DFT results

CoAl in Pmm2, -1.5% uniaxial strain along [001] by EAM (force field) (remark: doubtful: it relaxed to a cell whose proportions differ from the given one's by over 8%) → V/N 11.9 Å3/atom